First-principles data

When the F_O-Sr_La associate in hexagonal lanthanum sesquioxide (P-3m1) (charge +1, spin 1/2, on the O site with 6 La at a mean 2.73 Å, about C1 symmetry, nucleus: Sr with 6 O at 2.38 to 2.83 Å and 1 F at 2.82 Å, part of the defect, 2.83 Å from the atom with the most spin) is calculated with HSE06 (remark: a lower, rearranged state exists), the net f spin on the atom (in its PAW sphere) is 0.001 electrons.
We ran HSE06 on the C_Al-Zr_Al associate in corundum (aluminum(III) oxide) (charge -1, spin 1/2, about C1 symmetry, nucleus: Zr with 7 O at 1.91 to 2.82 Å and 1 C at 2.24 Å, part of the defect, 2.24 Å from the atom with the most spin) (remark: this charge is never the stable one) and found that its net f spin on the atom (in its PAW sphere) is 0.001 electrons.
We ran HSE06 on the F_O-Sr_Zr associate in monoclinic zirconium(IV) oxide (P21/c) (charge 0, spin 1/2, on the O site with 3 Zr at a mean 2.09 Å, about C1 symmetry, nucleus: Sr with 1 F at 2.30 Å and 6 O at 2.32 to 2.48 Å, part of the defect, 2.38 Å from the atom with the most spin) (remark: this charge is never the stable one) and found that its net f spin on the atom (in its PAW sphere) is 0.002 electrons.